DFT results

compound, space group, theory, p-type doping limit above the valence-band top [eV]
AgIrS2O8, C2/m, "the study of doping limits (r2SCAN, against HSE06's band edges)", -0.56